Q: What does r2SCAN+U give for MnNiF6 [R-3]?
A: The vibrational free energy (50 K) is 61 meV/atom, the vibrational free energy (100 K) is 59 meV/atom, the vibrational free energy (200 K) is 50 meV/atom, the vibrational free energy (298 K) is 33 meV/atom, the vibrational free energy (600 K) is -57 meV/atom and the vibrational free energy (1000 K) is -233 meV/atom.